Calculated properties

compound, space group, system, method, electronic DOS in a window of about ±0.2 eV centered on the Fermi energy [states/eV per atom]
orthorhombic Zr₄CoCu, Cmmm, -, DFT-PBEsol, 0.729
tetragonal HfV₂N, P4/nmm, -, DFT-HSE06, 0.655
hexagonal Zr₆MnIn₂, P-62m, -, DFT-HSE06, 0.753
tetragonal CoNi₂Cd₃, P4/mmm, lattice fixed to that of CoNi₂Ga₃, DFT-PBEsol, 0.570